Simulation summary

According to GGA-PBEsol, interstitial O solute at the Σ33 (-2 -13 5)/(-3 -3 2) asymmetric grain boundary of bcc Mo, θ = 33.6° (site ranked 28 of 90 by stability with a machine-learned interatomic potential (1 = most stable), 0.72 solute atoms/nm²) (remark: not checked against measurements) has a segregation energy from its most stable site in bulk Mo (negative if bound) of -2.08 eV.